Simulation summary

At the r2SCAN level, orthorhombic LaNaO4Si (Pnma, orthorhombic) shows a quadrupole coupling size (La) of 81.1 MHz, a highest NQR line (La) of 15.9 MHz, a field gradient Vzz (Si) of 0.41 ×10²¹ V/m² and a field gradient's asymmetry (Si) of 0.81.
At the r²SCAN+rVV10 level, GdH2Cl (R-3m) shows a quadrupole coupling size (Cl) of 0.241 MHz and a highest NQR line (Cl) of 0.120 MHz.
According to r2SCAN, Sc2MgMnC (P4/mmm) has a quadrupole coupling size (Mg) of 1.54 MHz, a highest NQR line (Mg) of 0.463 MHz, a field gradient Vzz (Mn) of -12.5 ×10²¹ V/m², a field gradient's asymmetry (Mn) of 0.00, a quadrupole coupling size (Mn) of 99.8 MHz and a highest NQR line (Mn) of 29.9 MHz.
According to r²SCAN+U, monoclinic Ba2O6PuSb (C2/m, monoclinic) has a quadrupole coupling size (Sb) of 18.2 MHz and a highest NQR line (Sb) of 5.40 MHz.
At the r2SCAN level, NaCaNi (P-3m1) shows a quadrupole coupling size (Ca) of 0.323 MHz, a highest NQR line (Ca) of 0.069 MHz, a field gradient Vzz (Ni) of -3.71 ×10²¹ V/m², a field gradient's asymmetry (Ni) of 0.00, a quadrupole coupling size (Ni) of 14.6 MHz and a highest NQR line (Ni) of 7.28 MHz.
At the r2SCAN level, La2TiRh4Si3 (P-4m2) shows a quadrupole coupling size (Ti) of 19.6 MHz and a highest NQR line (Ti) of 4.20 MHz.
According to r2SCAN, rhombohedral Cr3Cu2NiSe8 (R-3m, rhombohedral) has a quadrupole coupling size (Ni) of 4.56 MHz, a highest NQR line (Ni) of 2.28 MHz, a field gradient Vzz (Cr) of -1.04 ×10²¹ V/m², a field gradient's asymmetry (Cr) of 1, a quadrupole coupling size (Cr) of 3.78 MHz and a highest NQR line (Cr) of 2.18 MHz.
According to r2SCAN, orthorhombic BaGa2MgPt (Imm2, orthorhombic) has a quadrupole coupling size (Mg) of 6.15 MHz and a highest NQR line (Mg) of 1.73 MHz.